{"compound": "SiF4 on AlN(0001) with the top Al atoms 75% NH2- and 25% NH3-covered", "system": "associative (non-dissociative) adsorption at 1.00 nm⁻²", "method": "r2SCAN+rVV10", "remark": "the slab has an unscreened polarization field", "shortest nonbonded distance from adsorbate Si to surface N [Å]": 3.18, "largest change in Si-F bond length on adsorption [Å]": 0.005}